Computed values

Within DFT-r2SCAN, TiTa3N4 [Pm-3m, #221] is found to have a Ta–N nearest-neighbor distance of 2.18 angstrom and a Ti–N nearest-neighbor distance of 2.18 angstrom.
Fe3Ni4Ir [C2/m] was studied in DFT-r2SCAN, where its per-atom electron population of the occupied Fe(3d) states equals 6.6, its occupied Fe 3d band center relative to the Fermi level equals -3.15 eV, its per-atom electron population of the occupied Ni(3d) states equals 8.8, its occupied Ni 3d band center relative to the Fermi level equals -2.31 eV, its per-atom electron population of the occupied Ir(5d) states equals 8.1 and its occupied Ir 5d band center relative to the Fermi level equals -3.43 eV.